Computed values

Crystal	Case	Method	Remark	Quadrupole coupling C_Q of ¹⁷O [MHz]	Field-gradient asymmetry η
InGaZnO4 with an amorphous structure	O atom (bonded to 2 In and 1 Ga; 2.85 Å from the defect) at an O vacancy holding two H (charge +2; as one H on metal and a hydroxyl; the missing O was bonded to 2 Ga and 1 Zn; nearest metals Ga at 1.8 Å, Ga at 1.9 Å, Zn at 2.5 Å, Zn at 3.9 Å and Ga at 3.9 Å)	r²SCAN	such values missed their lab check; a learned potential made the glass	4.70	0.41